Computed values

1. trigonal BaFeO8S2 in P-3: r2SCAN+rVV10 computed widest gap near the Fermi level 2.029 eV, computed gap between filled and empty levels 0.856 eV
2. YScO3 in R3, neutral O vacancy (site 1 of 2), 30-atom cell: r2SCAN+D3(BJ)-ATM computed widest gap near the Fermi level 3.056 eV, computed gap between filled and empty levels 1.076 eV [measured: YScO3 (phase not stated): band gap = 5.8 eV (film, co-sputtered on Ge)]
3. ZnSO4 in Pnma: SCAN0 computed widest gap near the Fermi level 7.369 eV, computed gap between filled and empty levels 7.369 eV
4. Ga3Al2As5 in Cm, P substituting for As (site 1 of 5), 1 in 15: evGW0@r2SCAN computed widest gap near the Fermi level 1.805 eV, computed gap between filled and empty levels 1.805 eV [measured: Al0.40Ga0.60As (alloy, F-43m): band gap = 1.92 eV (film, 296 K, band-edge photoluminescence peak energy, composition by AES)]
5. beta-Al2TiO5 in Cmcm, Ni substituting for Al, 12.5% Ni: HSE06 (remark: doubtful) computed widest gap near the Fermi level 2.780 eV
6. orthorhombic BiLaO6Sc2 in Pmm2, Sb atom occupying a Bi lattice site (SbBi), 1/4 substitution: HSE06 computed widest gap near the Fermi level 4.326 eV, computed gap between filled and empty levels 4.326 eV
7. 2H-AlCuO2 in P6_3/mmc, As atom occupying an Al lattice site (AsAl), 1/8 substitution: HSE06 computed widest gap near the Fermi level 2.443 eV, computed gap between filled and empty levels 2.443 eV
8. tetragonal Al4As3Sb in I-42m, S atom occupying an As lattice site (SAs) (site 1 of 2), 1/15 substitution: HSE06 computed widest gap near the Fermi level 1.641 eV, computed gap between filled and empty levels 0.000 eV